Simulation summary

We ran rev-vdW-DF2 on the band of the bend of GeH bonded to Ge and two Si (2 modes per cell) at the reacting site after the step SiH2Cl2(g) → SiHCl2* + H* (at the two atoms of one dimer (bare Ge and bare Ge)) on bare Si(001)-2×1 (2.4 nm² per periodic cell) (remark: the product may have lower forms) and found that its harmonic band position averaged over modes with intensities as weights is 533 cm-1.
We ran PBEsol ΔSCF on r2SCAN+rVV10 geometries on a surface In atom (bonded to 4 O, and to I of the adsorbate; 0.7 Å below the adsorbate-free surface's top heavy atom) beside reacted SiH2I2 (split into SiH2 (on O), I (on Zn) and I (on In)) on amorphous InGaZnO4 with 6.9 OH per nm² (coverage 0.86 per nm²) (remark: its lab check passed, but had no case like this; one small patch, and a learned potential made the glass; the surface is metastable, as it has a lower form; its calibration, in a metal, may not carry over; other products may be lower) and found that its In 3d5/2 binding energy (referenced to the vacuum level of the adsorbate-free surface, calibrated to one measured line) is 449.58 eV.
We ran DFT-LDA on 1L-WS₂ on 1L-MoS₂ (R-type, AbA CaC) (stacking listed bottom to top, anions in uppercase, strained to a common in-plane lattice constant, symmetric dual-gate doping, electronic temperature 300 K, fixed atomic positions) (remark: not checked against measurements) and found that its fractional carrier population of layer 1 from the bottom at a p-type doping of 3×10¹³ cm⁻² is 0.49, its fractional carrier population of layer 2 from the bottom at a p-type doping of 3×10¹³ cm⁻² is 0.51, its fractional carrier population of layer 1 from the bottom at a p-type doping of 1×10¹³ cm⁻² is 0.49, its fractional carrier population of layer 2 from the bottom at a p-type doping of 1×10¹³ cm⁻² is 0.51, its fractional carrier population of layer 1 from the bottom at a p-type doping of 0.3×10¹³ cm⁻² is 0.49 and its fractional carrier population of layer 2 from the bottom at a p-type doping of 0.3×10¹³ cm⁻² is 0.51.
When gaseous SnCl3(NCMe) (name: (acetonitrile)trichlorotin) is calculated with ωB97M-V//ωB97X-D3(BJ) (remark: not checked against measurements), the EA (adiabatic, anion made up of loosely associated fragments) is 4.24 eV.